Computed values

LaPd5 (P6/mmm) by r2SCAN meta-GGA → a-axis resistivity at 300 K 52 μΩ·cm, c-axis resistivity at 300 K 42 μΩ·cm